Formula & Space group & System & Functional & Enthalpy relative to the P6222 phase [meV per atom] \\
\hline
alpha-cristobalite-type CO2 & P41212 & at 9 GPa & PBEsol & -269.4 \\